1. C₁₂H₂₀Cl₈N₂Ni₃O₂ in No. 2: r²SCAN+rVV10 conduction-band effective mass along the [11̄0] axis 11 m0